Simulation summary

According to rVV10, VTeSe (space group P2/m) (remark: doubtful: the cell and its end members may not have kept one structure) has a mixing energy relative to VTe2 and VSe2 in the P-3m1 structure of 2.711 meV per atom. According to rVV10, V4Te7Se (space group P3m1) (remark: doubtful: the cell and its end members may not have kept one structure) has a mixing energy relative to VTe2 and VSe2 in the P-3m1 structure of -16.25 meV per atom.